Ir2HgGa (P42/mmc, no. 131) by MS-B86bl => extinction coefficient at 193 nm 2.291
Cs2KRhCl6 (Fm-3m, no. 225) by GGA-PBEsol => extinction coefficient at 193 nm 0.337
ordered Cs2PbCl2I0.5Br1.5 (Amm2, no. 38) by rSCAN (remark: doubtful) => extinction coefficient at 193 nm 0.653
ordered HfGe0.75Sn0.25 (Cmm2, no. 35) by r²SCAN (remark: doubtful: two programs disagree under PBEsol) => extinction coefficient at 193 nm 2.613